Calculated properties

Formula, Functional, Remark, Formation energy [eV]
F at a three-coordinated site adjacent to Ti in HfO2 (Δμ(O) = −4.5 eV), "VASP (PBEsol, Makov-Payne)", Fermi level 2 eV below the conduction edge, -1.84